First-principles data

* clean ruthenium (0001) surface, reaction HfCp(NMe2)3 → C11H22HfN3* + H* (by C-H scission; HfCp(NMe2)3 = (cyclopentadienyl)tris(dimethylamido)hafnium) at a full inhibitor layer of pivalic acid (bound by tBuCOOH → C5H9O2* + ½ H2; 3.8 per nm²), supercell area 1.57 nm², p_gas = 10 Pa: transition-state theory on rev-vdW-DF2//r2SCAN+rVV10 (remark: not checked against measurements; with estimated vibrations) Arrhenius activation energy of the reaction from the adsorbed state (250 °C) 2.05 eV, log10 of the rate constant of the reaction from the adsorbed state in s⁻¹ (250 °C) -11.3, log10 of the reaction probability per collision (250 °C) -26.3